CaGa6Ni (P4/mmm), cadmium substituting for gallium (Cd_{Ga}) (5-fold site), 1 out of 24; r²SCAN+rVV10 (remark: doubtful: it includes the strain energy of another functional's geometry); ΔE_sub 0.71 eV
KLi2RbSe2 (P4mm); r2SCAN; unit-cell edge length a 4.553 angstrom; c 7.404 angstrom
Au3Cu7Ga4 (P-1), neutral missing gallium atom (v_{Ga}) (next to 4 Au and 6 Cu), 28-atom simulation cell; HSE06; DOS near EF (about ±0.4 eV) 0.249 states/eV per atom
Ga2I6Sn (R3); GLLB-SC; calculated Eg (direct) 2.994 eV